DFT results

TM run on tetragonal Mg2ZnN2 (I4/mmm), -1% strain applied along the [100] axis finished: volume = 11.7 Å³/atom
r²SCAN run on tetragonal K2ZnO2 (I4/mmm) finished: volume = 20.1 Å³/atom
r2SCAN+SOC run on orthorhombic AuPd (Pmmn), same cell size and shape as AuCu (remark: doubtful: it relaxed to a cell whose proportions differ from the given one's by over 8%) finished: DOS within ~0.2 eV of EF = 0.631 states/eV per atom, average Fermi velocity = 4.748 10⁵ m/s
r²SCAN run on tetragonal Cu2AlBSe4 (I-4) finished: elastic tensor component C33 = 120.8 GPa, elastic tensor component C44 = 53.29 GPa, isotropic Poisson ratio (VRH) = 0.291, polycrystalline longitudinal elastic wave velocity vl = 5.132 km s⁻¹, speed of sound (shear waves, polycrystal) = 2.785 km s⁻¹, θD from elastic constants = 345.5 K